First-principles data

- free-standing (110) slab of polar orthorhombic (Pca21) HfO2 with 8 cation layers, polar c axis, coverage of 1 NH3 per 36 Å² on each face: r2SCAN on r2SCAN+rVV10 geometries (remark: not checked against measurements) surface energy (mean of both faces, relative to the crystal and free NH3 at 0 K) 1.1 J m-2, energy with respect to the bulk monoclinic (P21/c) phase and isolated NH3 at 0 K 382.4 meV per cation, energy of the parent bulk crystal relative to the bulk monoclinic (P21/c) phase 61.7 meV per cation, mean NH3 uptake energy per molecule, relative to the adsorbate-free film (negative if downhill) -1.585 eV
- amorphous SiO2 with 4.1 OH per nm², etch step (*O)3SiF + HF(g) + H2O(g) → (*O)2SiF2 + *OH + H2O(g) (HF breaking the Si-O back bond, with H2O as the proton's relay), at a site where one Si atom starts bonded to F at 1.59, O at 1.60, O at 1.62, O at 1.63 Å, 1.45 nm² cell: r2SCAN+rVV10 (remark: one patch of a glass that a learned potential made; one site of one small amorphous model; the reference surface relaxed to a lower form; the surface is metastable, as it has a lower form) r(Si–F) for the newly formed bond, product 1.57 angstrom, r(O–H) for the newly formed bond, product 0.96 angstrom
- amorphous InGaZnO4 (a-InGaZnO4), In atom (bonded to 5 O; 3.89 Å from the defect) at an O vacancy holding two H (charge +2; as one H on metal and a hydroxyl; the missing O was bonded to 1 Ga and 3 Zn; nearest metals Zn at 1.8 Å, Zn at 1.9 Å, Zn at 2.7 Å, Ga at 3.1 Å and In at 3.4 Å): HSE06 on r2SCAN geometries (remark: such values missed their lab check, which had only other elements; a learned potential made the glass) C_Q(¹¹⁵In) 265 MHz
- Ru (space group P6_3/mmc, No. 194), foreign Au atom on the (0001) crystal face, (01-19) vicinal slab, no reconstruction, alternating A/B steps, avg. terrace width 10.5 Å, step type: B (close-packed, triangular microfacet), coverage: 1 Au per 8.1 Å of step, configuration: step-attached adatom: PBEsol (remark: converged only to about 0.04 eV) change in work function (Φ − Φ_clean) 0.03 eV